Calculated properties

r2SCAN meta-GGA gives Zn4Se3S [Pm-3m] a volume per atom of 18.2 Å3/atom.